First-principles data

| compound | space group | method | result |
|---|---|---|---|
| Ba-Pd-Au compound Ba4Pd2Au | #122 | r2SCAN | mean atoms-in-molecules (AIM) charge on Ba 1.12 e; mean atoms-in-molecules (AIM) charge on Pd -1.55 e; mean atoms-in-molecules (AIM) charge on Au -1.38 e |
| barium gold oxide Ba4AuO | #11 | r2SCAN | calculated energy band gap 0.00 eV |
| barium palladium oxide BaPdO2 | #123 | r2SCAN | mean Bader basin volume V_Bader of Ba 22.1 Å^3; mean Bader basin volume V_Bader of Pd 17.3 Å^3; mean Bader basin volume V_Bader of O 12.1 Å^3 |
| Rb3La2InS6 | C2/m | r2SCAN+rVV10 | nearest-neighbour In–S distance 2.72 Å; nearest-neighbour La–S distance 2.90 Å; nearest-neighbour Rb–S distance 3.29 Å |
| NbSSe | #164 | r2SCAN+rVV10 | unscreened plasma energy of the conduction electrons 1.63 eV; smallest principal Drude plasma energy ħω_p 1.18 eV; lowest volume plasmon energy E_p 0.51 eV; width of the transparent region above the plasmon frequency 0.54 eV; solar absorptance α_s (opaque) 67 %; visible light transmittance of a 10 nm film 49 % |
| HfFe4Cu | F-43m | r2SCAN | mean Bader basin volume V_Bader of Hf 13.6 Å^3; mean Bader basin volume V_Bader of Fe 13.1 Å^3; mean Bader basin volume V_Bader of Cu 14.2 Å^3 |
| CuC5NH5Cl3 | #2 | r2SCAN+rVV10 | C24 -17.0 GPa; C25 -8.7 GPa; C26 15.6 GPa; C34 -1.2 GPa; C35 2.0 GPa; C36 11.0 GPa |
| CN2O3Ti6 | #12 | r2SCAN | interband imaginary permittivity ε″ at 0.5 eV 13; interband imaginary permittivity ε″ at 0.75 eV 5.7; interband imaginary permittivity ε″ at 1 eV 7.3; interband imaginary permittivity ε″ at 1.25 eV 15; interband imaginary permittivity ε″ at 1.5 eV 16; interband imaginary permittivity ε″ at 2 eV 16 |